At the TASK level, the nitrogen dangling bond (backed by two gallium atoms and one aluminum atom) with added fluorine near the interface of Al0.25Ga0.75N(0001) with Al2O3 (1.3 Å deep in Al0.25Ga0.75N, interface 2, N-face (000-1) Al0.25Ga0.75N/Al2O3) (remark: one site in one model; a lower structure may be missing; the passivant doesn't stay bonded at the defect; the defect moves or rebonds away from this site; the same calculation in HSE06 missed its lab check) shows a trap energy E_T − E_V for the 0/-1 transition, with respect to the Al0.25Ga0.75N valence band of 0.58 eV and a trap energy E_T − E_V for the -1/-2 transition, with respect to the Al0.25Ga0.75N valence band of 1.53 eV.
At the harmonic transition-state theory on r2SCAN+rVV10//rev-vdW-DF2 level, the reaction SiBr* + H* → HBr* + Si* on Si/Ti-terminated C54-TiSi2(131) (axes a < b < c) (remark: the same calculation in rev-vdW-DF2 missed its lab check on barriers; a lower minimum lies just before the saddle; the saddle is mainly another motion than the bond's breaking) shows a log10 k_fwd (s⁻¹ per site, unit coverages) at 200 °C of 11.2, a log10 k_fwd (s⁻¹ per site, unit coverages) at 300 °C of 11.6 and a log10 k_fwd (s⁻¹ per site, unit coverages) at 400 °C of 11.9.
At the HSE06 on r2SCAN+rVV10 geometries level, 2H-WS2 (P63/mmc) substitutionally doped with tellurium to 7.7×10²⁰ cm⁻³ (2.08% of the sulfur sites) (bulk layered material, ordered neutral dopants, lattice constants fixed at pristine r2SCAN+rVV10 values, SOC neglected) (remark: not checked against measurements) shows a conduction valley energy at k = K + 0.25(H − K) relative to the CBM in the undoped host of 0.122 eV and a doping-induced change in the separation from the CB minimum of the conduction valley at 0.25 of the way from K to H of 0.066 eV.
At the r2SCAN meta-GGA level, substitutional C on the Si site near the SiO2/4H-SiC(11-20) interface (6.8 Å on the 4H-SiC side of interface 1) (remark: one site in one model; shallow levels aren't counted) shows a lowest-energy charge state throughout the 4H-SiC gap of 0.00 e.